Simulation summary

1. zirconium tritelluride (ZrTe$_3$) (P2$_1$/m, no. 11), element: Te: r2SCAN, initial state alone average Te 3d5/2 binding energy in the initial-state approximation 571.74 eV, span of 3d5/2 core-level energies over all tellurium sites without final-state effects 0.39 eV
2. Cs$_3$Cu$_2$Zn$_2$Te$_7$ (C2/m, no. 12), element: Te: r2SCAN, initial state alone average Te 3d5/2 binding energy in the initial-state approximation 571.50 eV, span of 3d5/2 core-level energies over all tellurium sites without final-state effects 1.64 eV